First-principles data

PBEsol run on amorphous InGaZnO4 with 6.9 OH per nm², band of the Mo-O stretch of O bonded to Ga and Mo (mixed with the Ga-O stretch of O bonded to Ga and Mo; bend of OH bonded to two Zn; one mode per cell) at the reacting site before the step O-H* + O-MoO2Cl* → (O)2MoO2* + HCl (earlier: MoO2Cl2 binds at O-H and loses Cl as HCl), 1.2 nm² cell (remark: not checked against measurements; one small patch, and a learned potential made the glass) finished: infrared band strength per cell for out-of-plane polarisation = 6.6 km/mol
r²SCAN+rVV10 run on Ge(100)-p(2×2) (clean, buckled dimers), band of the umbrella of CH3 bonded to N (mixed with the antisymmetric deformation of CH3 bonded to N; 8 modes per cell) at the reacting site after the step Hf(NMe2)4 → Hf(NMe2)3* + NMe2*, A_cell = 1.3 nm² (remark: not checked against measurements; the product may have lower forms) finished: infrared band strength per cell for out-of-plane polarisation = 3.9 km/mol